DFT results

- (11-20)-oriented SnGe4C surface in P3m1, 5.8-Å-thick slab: PET-OMat-S (machine-learned potential) surface energy 0.2 J/m2
- (11-20)-oriented AlInN2 surface in R3m, 8.3-Å-thick slab: DFT-LDA ionization energy 5.4 eV
- (010)-oriented ZnMg2O3 surface in Immm, 4.3-Å-thick slab: PBE0@PBE theoretical band gap 4.7 eV
- zirconium titanate in Pmma, substitutional vanadium on the titanium site, 1/8 substitution: r2SCAN meta-GGA (remark: doubtful: it includes the strain energy of another functional's geometry) substitution energy 2.4 eV